First-principles data

According to r2SCAN+rVV10, Sn-doped monoclinic HfO2 (P21/c) with 6.25% of cation sites substituted (σ = 0, single SQS configuration, Hf30Sn2O64) has an average Bader charge of Sn of 2.61 e, an average Bader charge of Hf of 2.72 e and an average Bader charge of O of -1.36 e.
At the r2SCAN level, an O atom (bonded to 2 Ga and 1 Zn; 2.71 Å from the defect) at interstitial H (charge -1; as H on metal; nearest metals Zn at 1.9 Å, In at 1.9 Å, Ga at 2.6 Å, In at 2.8 Å and Zn at 2.8 Å) in amorphous indium gallium zinc oxide with an atomic ratio of In:Ga:Zn = 1:3:2 (remark: such values missed their lab check; a learned potential made the glass; usually not the lowest form at this charge; includes a lasting rearrangement of the glass) shows an electric quadrupole coupling constant C_Q of the O-17 nucleus of 4.85 MHz and an electric-field-gradient (EFG) asymmetry η of 0.49.
According to LAK on r2SCAN geometries, an O atom (bonded to 4 In; 3.21 Å from the defect) at an O vacancy (charge 0; the missing O was bonded to 3 In; nearest metals In at 1.9 Å, In at 2.0 Å, In at 2.3 Å, In at 3.5 Å and In at 3.8 Å) in amorphous In-Ga-Zn oxide (In:Ga:Zn = 10:1:1) (remark: such values missed their lab check; a learned potential made the glass; it may ionize in a larger cell) has an electric quadrupole coupling constant C_Q of the O-17 nucleus of 1.27 MHz.
According to RPBE//r2SCAN+rVV10, the reaction O-H* + Zr(NMe2)4 → O-Zr(NMe2)3* + HNMe2 (first ligand exchange) on hydroxylated monoclinic ZrO2(001), with 7.5 bridging OH per nm² (1.07 nm² cell) (remark: not checked against measurements) has a reaction energy from separated reactants to separated products, best site found of -0.33 eV.
At the transition-state theory on HSE06-D3(BJ)//r2SCAN+rVV10 level, the reaction [C4H6O2]H* + RuO4 → [C4H6O2]ORuO2(OH)* at a full inhibitor layer of butanoic acid (bound by nPrCOOH + NH2* → C4H7O2* + NH3; 4.3 per nm²), less one molecule per cell, on amorphous Si3N4 with 4.3×10¹⁴ cm⁻² NH2 and 4.3×10¹⁴ cm⁻² NH (lateral cell area 1.16 nm², under 10 Pa of gas) (remark: not checked against measurements; its edge-sharing tetrahedra may be unusually reactive; its electronic state is in doubt; one patch of a glass that a learned potential made; the slab has a lower form; with estimated vibrations) shows a log10(net TOF / s⁻¹) at 150 °C, without competing reactions of -5.3, a log10(net TOF / s⁻¹) at 250 °C, without competing reactions of -4.1 and a log10(net TOF / s⁻¹) at 350 °C, without competing reactions of -3.3.
At the r2SCAN level, the recoil ejection of F from the surface of H-terminated Si0.5Ge0.5(100)-(2×1) (one H per dimer atom) after addition of 1.6 HF per nm² (fluorine at a depth of 0.23 Å from the slab's highest atom, attached through 1 F–Si bond, recoiling perpendicularly outward, 0 K, 1.22 nm² cell) (remark: Bader's method divides the host's own bonds unreliably) shows a pre-recoil average Bader net charge of the silicon atoms bonded to it of 1.64 e.
At the HSE06 on r2SCAN+rVV10 geometries level, ZnO (wurtzite), Mg content 66.7% of cation sites (ε = +2% (biaxial), (0001) film, Mg32Zn16O48 SQS supercell, collective wurtzite-to-wurtzite inversion via the layered-hexagonal geometry) shows a computed E_gap (at the transition state) of 4.14 eV.
At the rev-vdW-DF2//r2SCAN+rVV10 level, HCOOH adsorbed on chlorinated rutile TiO2(110) with 2.6 terminal and 2.6 bridging Cl per nm² (molecularly adsorbed at 0.87 per nm²) (remark: not checked against measurements; depends on the slab's thickness) shows an E_ads (negative for stable adsorption) of -1.28 eV.
At the RPBE//rev-vdW-DF2 level, bond cleavage in SiH4* giving SiH3* + H* on Si-terminated C54-TiSi2(111) after preadsorption of 7.3 Cl atoms nm⁻² (surface cell area 1.36 nm²) (remark: the surface itself rearranges; the layer rearranges into a lower form than its reference; an adsorbed state may be short-lived; the layer has a lower arrangement that the search missed; counts from the reactant's rearranged layer; the top may be too high, as its layer is in a higher form than the reactant's; may include a further rebuilding of the surface) shows a reverse activation barrier from the separately adsorbed products of 1.49 eV.
According to LDA, t-HfO2 (P42/nmc) (pinned to the (011) surface mesh of the polar phase at -3% biaxial strain, own lowest-energy film orientation) (remark: the same calculation in r2SCAN+rVV10 missed its lab check; the tetragonal cell is distorted, and is tetragonal only on average) has a mean static relative permittivity at constant strain of 17.6, an out-of-plane static permittivity at fixed strain, fourfold axis about 45° from the film normal of 14.1, an ε_min^S (static, smallest principal value) of 13.2, a middle principal static relative permittivity at fixed strain of 18.8 and a largest principal static dielectric constant at fixed strain of 20.7.
At the ωB97M-V/SMD//B3LYP-D4 level, the first transition state in the aqueous oxidation of the Si-H bond of SiH(SiH3)2-H (a cluster model of silicon) by H2O2 (3 further explicit waters, etchant at 1 mol/L, multistep oxidation; at this point: Si-O forms and 2 H transfers) shows a Wiberg bond index of the Si–H bond to the leaving group of 0.91, a q_IAO(central Si) of 0.42 e, an IAO partial charge of the leaving hydrogen atom of -0.16 e and a WBI(Si–O, forming) of 0.27.
According to r2SCAN ΔSCF, amorphous indium gallium zinc oxide with an atomic ratio of In:Ga:Zn = 5:1:6 (undefected host, quenched structure no. 2) (remark: such values missed their lab check; a learned potential made the glass) has a change in the mean O 1s − In 3d binding energy difference relative to crystalline In2O3 of -0.05 eV, a Δ(ΔBE) vs. crystalline β-Ga2O3 (mean O 1s BE minus mean Ga 2p BE) of -0.27 eV and a change in the mean O 1s − Zn 2p binding energy difference relative to crystalline ZnO of -0.49 eV.
According to CCSD(T)//ωB97X-D3(BJ), the gas-phase dissociation SnH2(py) → SnH2 + pyridine (py: pyridine) (remark: not checked against measurements) has a bond dissociation energy at 0 K of 0.96 eV.
According to r2SCAN+rVV10, bare Mo(100) following chlorine adsorption, 2.5 × 10¹⁴ cm⁻² Cl added (0.79 nm² surface cell) (remark: r2SCAN+rVV10's magnetism here may be an artefact) has a broken back-bond count per simulation cell of 0.0.
According to HSE06-D3(BJ)//r2SCAN+rVV10, the etch step *ZnCl + HCl(g) → *ZnCl-Cl + H (on 1 O) (HCl splitting its H-Cl bond; once the site has reacted with 1 HCl) on amorphous InGaZnO4 (bare surface) (at a site with one Zn that starts bonded to O at 1.96, O at 1.97, O at 2.05 and Cl at 2.30 Å, 1.16 nm² cell) (remark: not checked against measurements; a barrierless path may exist; one patch of a glass that a learned potential made; the reference surface relaxed to a lower form) has an activation energy from the adsorbed state of 0.12 eV, an E(TS) − E(separated reactants) of -0.31 eV and an Ea,rev of 0.67 eV.
According to r2SCAN+rVV10, Rh adatom on substrate-free graphene with a V2 (divacancy) defect (relaxed adsorption geometry) has a q_Bader(Rh) of 0.57 e, a m_Hirshfeld(Rh) of 0.57 μ_B, a total magnetization of 1 μ_B and a shortest Rh-C distance of 2.02 Å.
At the optB88-vdW//rev-vdW-DF2 level, surface-bound AlHI2 on aluminum-terminated Al3Ta(110) (remark: the same calculation in rev-vdW-DF2 missed its lab check) shows an adsorption energy (negative values indicate binding) of -2.48 eV and an E_form (ref. Al(s), HI(g), H2(g)) of -4.12 eV.
According to PBEsol + Boltzmann transport with a constant relaxation time, low-temperature triclinic iridium ditelluride (r2SCAN-relaxed structure, a < b < c) (remark: the same calculation in r2SCAN missed its lab check on Hall coefficients for a constant mean free path; without dispersion, so weakly bound layers or chains may lie too far apart; the mean Hall coefficient's sign depends on the scattering that is assumed; so anisotropic that a polycrystal's value can lie far from the mean) has a direction-averaged ordinary low-field Hall coefficient RH at 295 K (negative for electrons) of -0.434 ×10⁻¹⁰ m³/C.
At the r2SCAN ΔSCF level, an In atom (with a share of the trapped electrons; neighbours O at 2.12, 2.35 and 2.44 Å; nearest metal Zn at 2.85 Å; 2.89 Å from the defect) at interstitial H (charge -1; as a hydroxyl; nearest metals Zn at 2.3 Å, Zn at 2.5 Å, Zn at 2.6 Å, In at 2.9 Å and Zn at 2.9 Å) in amorphous indium gallium zinc oxide with an atomic ratio of In:Ga:Zn = 1:1:2 (remark: not checked against measurements; a learned potential made the glass; it may ionize in a larger cell; metals trap two of the electrons, and in HSE06 such forms are almost never as stable as charge +1; includes a lasting rearrangement of the glass; without the cell's charged background, about 0.2 eV higher per unit of positive charge) shows an In 3d core-level binding energy shift relative to the In average in the defect-free film of -0.59 eV.
According to ωB97M-V//ωB97X-D3(BJ), the formation of the CBr3⁺/F⁻ ion pair in electron collisions with free CFBr3 molecules (remark: not checked against measurements) has a thermodynamic threshold (T = 0 K) of 8.94 eV.
At the harmonic transition-state theory on RPBE//rev-vdW-DF2 level, splitting of chemisorbed CH2CH into adsorbed C2H2 and a hydrogen adatom on Si-terminated NbSi2(10-12) (remark: the barrier may be far too high, as the path may not begin at the reactant's lowest pose) shows a log10 of the forward rate constant in s⁻¹ at 200 °C of 5.8, a log10 of the forward rate constant in s⁻¹ at 300 °C of 7.0, a log10 of the forward rate constant in s⁻¹ at 400 °C of 7.8 and a log10(k_rev/s⁻¹) at 300 °C, per site at unit coverages of 6.1.
According to LC-ωPBE-D3(BJ)/SMD//B3LYP-D4, the breaking of the Zr-O bond by aqueous F⁻ in zirconium silicate modeled as the cluster Zr(OH)3-OSi(OH)3 (3 additional explicit H₂O, etchant at 1 mol L⁻¹, path starting with binding of the new group at the metal center) (remark: this method missed its lab check; includes the metal's uptake of water; the metal may hold too few waters; forms with a further bridge, which can be much lower, were left out) has a Gibbs free energy of the product complex relative to the separated reactants at 25 °C of -11.5 kJ mol⁻¹.
At the ωB97M-V/SMD//B3LYP-D4 level, the reaction in which H3PO4 in water splits the Si–N bond of Si(OH)-NH at one vertex of a Si4(NH)6 cage mimicking silicon nitride (all other vertices bearing H) (extra explicit waters: 3, etchant: 1 M, mechanism: associative) (remark: this method missed its lab check) shows an electronic complexation energy (reactant complex minus separated reactants) of -84.4 kJ mol⁻¹, an Eel(TS1, Si-O formation) − Eel(separated reactants) of -82.5 kJ mol⁻¹, a ΔEel(separated reactants → intermediate adduct) of -103.0 kJ mol⁻¹, a ΔE(TS2, Si–N cleavage) relative to separated reactants of -94.6 kJ mol⁻¹ and an electronic energy of the product complex relative to the isolated reactants of -192.1 kJ mol⁻¹.
At the r2SCAN on r2SCAN+rVV10 geometries level, Y substituting for Hf paired with an O vacancy at the 180° domain wall on (010) in polar orthorhombic (Pca2₁) Hf0.5Zr0.5O2 (Pbca-like wall with tetragonal mode reversed and polar layers in registry, layered cation order along c, q = +1, defect pair at (0, 0, 0) and (0.25, -0.25, 0.25) in the nonpolar parent cell, 3-fold coordinated O site, one pair per 53 Å² of wall, wall motion with O passing through the cation plane) (remark: not checked against measurements) shows a pristine-wall migration barrier for the same area of wall of 0.774 eV.
According to rev-vdW-DF2, the band of the symmetric N-H stretch of weakly hydrogen-bonded NH2 bonded to Al and Mo (one mode per cell) at the reacting site after the step N-H* + MoO2Cl2 → N-MoO2Cl* + HCl on AlN(10-10), with one NH2 on each top Al and one H on each top N (0.9 nm² cell) (remark: not checked against measurements; the product may have lower forms) has an infrared intensity per cell for polarization perpendicular to the surface of 0.1 km/mol.
According to HSE06 on r2SCAN geometries, SnO2 (P42/mnm) with a substitutional bromine concentration of 1.7×10²¹ cm⁻³ (3.12% of the oxygen positions) (periodic array of neutral dopants, at the undoped r2SCAN lattice, site symmetry m, no spin-orbit coupling) (remark: this method missed its lab check; another form is close in energy, and other methods may prefer it) has a computed change in Eg with doping (host-like valence edge to host-like conduction edge) of -0.183 eV.
At the PBEsol level, LaPtAl (Pnma) (r2SCAN structure, axes b < a < c) shows a ballistic conductance per unit area across the (001) plane of 0.223 ×10¹⁵ S/m², a ballistic conductance per unit area across the (100) plane of 0.281 ×10¹⁵ S/m², a ballistic conductance per unit area across the (010) plane of 0.267 ×10¹⁵ S/m², a ballistic conductance per unit area across the (110) plane of 0.291 ×10¹⁵ S/m², a ballistic conductance per unit area across the (101) plane of 0.262 ×10¹⁵ S/m² and a ballistic conductance per unit area across the (011) plane of 0.261 ×10¹⁵ S/m².
According to r2SCAN+rVV10, the reaction iPrOH → OiPr* + H* (by O-H scission, opening one of the surface's Si-O bonds; iPrOH = isopropanol) on amorphous SiO2 with 4.1 OH per 100 Å² of surface (1.45 nm² supercell) (remark: this method missed its lab check on barriers; a higher saddle may lie on the way; a lower path may exist; one patch of a glass that a learned potential made; the slab has a lower form) has an activation barrier from the adsorbed state of 1.42 eV and an apparent barrier (transition state vs. separated reactants) of 0.33 eV.
At the r2SCAN level, H_i defect in amorphous Ga-Zn oxide, cation ratio Ga:Zn = 1:5 (q = +1, hydroxyl site: O coordinated by Zn (1.99 Å), Zn (1.99 Å), Zn (2.11 Å), next O 1.63 Å away from H) (remark: a learned potential made the glass; this method's wavenumbers just missed their lab check) shows an ω(O-H), harmonic stretch of 3091 cm-1, a d_O-H of 0.993 Å and a net Bader charge of H of 0.61 e.
At the r2SCAN on r2SCAN+rVV10 geometries level, the reaction Si-O + H2O → Si-OH + H-O of one molecule with one Si-O bond in amorphous phase of HfSiO4 (one typical bond, r = 1.62 Å, θ(Si–O–Si) = 140°, nearest neighbors of attacked Si: 4 O, of leaving O: 2 Si) (remark: the same calculation in r2SCAN+rVV10 missed its lab check on reaction energies; a learned potential made the glass; other bonds change too; the search is unsure in glasses with a metal) shows an energy of reaction from the separated gas molecule and glass, negative when energetically favored of 0.34 eV.
According to a collision-limit estimate on r2SCAN-D4//PBE0-D3(BJ), the gas-phase reaction [Ga(NMe2)3]2 → 2 Ga(NMe2)3 (remark: not checked against measurements) has a log10 of the upper limit to the high-pressure-limit rate constant (s⁻¹) at 200 °C of 3.5, a log10 of the upper limit to the high-pressure-limit rate constant (s⁻¹) at 300 °C of 6.4 and a log10 of the upper limit to the high-pressure-limit rate constant (s⁻¹) at 400 °C of 8.4.
According to scalar-relativistic r2SCAN, a neutral Be atom interacting with a neutral Rb atom in vacuum (lowest electronic state found, unrestricted calculation) has a net unpaired electron count at an internuclear distance of 0.35 Å of 3, a net unpaired electron count at an internuclear distance of 0.4 Å of 3, a net unpaired electron count at an internuclear distance of 0.45 Å of 3, a net unpaired electron count at an internuclear distance of 0.5 Å of 3, a net unpaired electron count at an internuclear distance of 0.6 Å of 3 and a net unpaired electron count at an internuclear distance of 0.7 Å of 3.